| formula | space group | case | theory | remark | result |
|---|---|---|---|---|---|
| bare (110) surface of NiAl | - | ordered monolayer of the sulfonic acid C4H10O3S (R-SO3H → RSO3* + ½ H2, R = butyl), molecular coverage 3.46 nm⁻², 2 per periodic cell | rev-vdW-DF2 | this kind of calculation missed its lab check; such changes were mostly too negative | WF shift vs. uncoated substrate -0.72 eV |
| α-cristobalite SiO2(101) with 4.9 single silanols per nm² | - | reaction O-Fe(iPr-amd)* + NH3 → O-Fe(NH2)* + HiPr-amd (co-reactant's ligand exchange; following O-H* + Fe(iPr-amd)2 → O-Fe(iPr-amd)* + HiPr-amd; the grafted Fe is bonded to one O and one OH of the surface; iPr-amd = N,N'-diisopropylacetamidinato), 1.63 nm² cell | transition-state theory on rev-vdW-DF2//r2SCAN+rVV10 | r2SCAN+rVV10 missed its lab check on barriers; the products lie above the transition state | common logarithm of the rate constant in s⁻¹ for the adsorbed reactant to cross the barrier at 300 °C 6.7; common logarithm of the rate constant in s⁻¹ for the adsorbed reactant to cross the barrier at 400 °C 7.5 |
| substrate-free HfO<sub>2</sub> film 6 cation layers thick, cut parallel to the (001) plane of the monoclinic P21/c crystal | - | 2×1 cell, bare faces, 1 magnesium in place of hafnium and 1 oxygen vacancy per 53 Å² cell, dopants in the first cation layer from the surface | r2SCAN on r2SCAN+rVV10 geometries | the same calculation in r2SCAN+rVV10 missed its lab check | energy of segregation from the centre of the film (negative if favourable) -2.063 eV per Mg |
| HfZrO4 | Pc | C on O's site next to C on O's site, polar orthorhombic phase, Hf and Zr in alternate (001) planes, charge -1, spin 1/2, on the O site with 2 Hf and 2 Zr at a mean 2.19 Å and the O site with 2 Hf and 2 Zr at a mean 2.19 Å, about C1 symmetry, nucleus: O with 2 Hf at 2.06 to 2.13 Å and 1 Zr at 2.16 Å, 4.56 Å from the atom with the most spin | HSE | this charge is never the stable one | isotropic hyperfine parameter a for ¹⁷O -6.53 MHz; anisotropic part b of the ¹⁷O hyperfine interaction (A∥ = a<sub>iso</sub> + 2b) -1.20 MHz; oxygen-17 quadrupole coupling constant (QCC) 1.81 MHz; η<sub>Q</sub> 0.39; spin-up minus spin-down electron count in the atom's Voronoi cell 0.008 electrons; N<sub>s</sub>↑ − N<sub>s</sub>↓ in the atom's PAW sphere 0.001 electrons |
| rutile germanium(IV) oxide | - | Ru substituting for Ge (RuGe) | r2SCAN with HSE06 band edges | such peaks were too low in GaN | emission maximum assuming radiative electron capture by a center of charge +1 1.84 eV |
| protonolysis reaction Ir(CH<sub>3</sub>O)<sub>2</sub>F<sub>4</sub>(g) + CH<sub>3</sub>OH(g) → Ir(CH<sub>3</sub>O)<sub>3</sub>F<sub>3</sub>(g) + HF(g) | - | - | ωB97M-V//ωB97X-D3(BJ) | this method missed its lab check on transition metals' reaction enthalpies; strong spin-orbit coupling is left out | ΔH of reaction at 298 K -27.0 kJ/mol; Gibbs free energy of the products relative to the reactants at 100 °C and 1 bar -19.4 kJ/mol; Gibbs free energy of the products relative to the reactants at 200 °C and 1 bar -16.9 kJ/mol; Gibbs free energy of the products relative to the reactants at 300 °C and 1 bar -14.4 kJ/mol; Gibbs free energy of the products relative to the reactants at 400 °C and 1 bar -11.9 kJ/mol |
| bare Mo(110) | - | band of the antisymmetric Mo-C stretch of C bonded to three Mo and O (mixed with the skeletal bend at C bonded to three Mo and O; one mode per cell) at the reacting site after the step Ru(dmbd)(CO)3 → Ru(dmbd)(CO)2* + CO* (dmbd = 2,3-dimethylbutadiene), 1.1 nm² cell | rev-vdW-DF2 | the product may have lower forms | ⟨d⟩ of the stretching bonds 2.328 Å |
| zincite (zinc monoxide) | - | Pd substituting for Zn (PdZn), lowest-energy configuration for each charge state | HSE | not checked against measurements | E(0/1+) - E<sub>VBM</sub> 1.18 eV; pressure coefficient of the (+1/0) transition level relative to the valence band maximum -10 meV/GPa; pressure coefficient of the depth of the (+1/0) charge transition level below the conduction band edge 26 meV/GPa |
| vapor-phase conversion of WCl<sub>6</sub> to W((CH<sub>3</sub>)<sub>3</sub>CNH)Cl<sub>5</sub> by protonolysis with (CH<sub>3</sub>)<sub>3</sub>CNH<sub>2</sub> (byproduct HCl) | - | - | ωB97X-D3(BJ) | - | d(W-Cl) for the reacting bond of reactant 1 2.27 Å; Mayer bond order of the first reactant's reacting tungsten–chlorine bond 1.17; Hirshfeld charge q_W in reactant 1 0.57 e; internuclear distance of the reacting H–N bond in the second reactant 1.02 Å; Mayer bond order of the second reactant's reacting hydrogen–nitrogen bond 0.99 |
| clean β-Si<sub>3</sub>N<sub>4</sub>(0001) slab | - | surface Si atom (bonded to 3 N, and to F of the adsorbate; 0.2 Å below the adsorbate-free surface's top heavy atom) beside reacted CF4 (split into CF2 (on N) and 2 × F (on Si)), θ = 0.67 nm⁻² | r2SCAN on r2SCAN+rVV10 geometries | the surface is metastable, as it has a lower form; other products may be lower | Bader effective charge of silicon in the ground state 3.11 e; final-state Bader charge of Si, including the core-hole charge 3.13 e |
| first transition state in the aqueous cleavage of the Sc-N bond of Sc(OH)2(H2O)-NHSc(OH)2(H2O) (a cluster model of ScN) by H2O2 (keeping its O-O bond) | - | 3 further explicit waters, etchant at 1 mol/L, a path on which the metal first binds the new group; at this point: Sc-O forms and H transfer | B3LYP-D4/C-PCM | - | Sc–N_LG distance (LG: leaving group) 2.180 Å; absolute value of the imaginary frequency 118 cm⁻¹; forming Sc–O bond distance 2.760 Å; ∠(incoming group···central atom–leaving group) 74 degrees |
| gaseous AsN | - | name: arsenic mononitride | G0W0@ωB97X-D3(BJ)//ωB97X-D3(BJ) | not checked against measurements | E<sub>B</sub> of occupied level 4 (numbered from the HOMO, degenerate levels grouped) 25.3 eV |